## Ca3Cu2Zn2P4 (space group P-3m1, no. 164)
HSE06 results
theoretical Eg (direct): 1.14 eV

## LaF3 (space group P63/mmc, no. 194)
HSE06 results
theoretical VBM–CBM gap: 9.46 eV
lab value: LaF3 (P-3c1): band gap 9.7 eV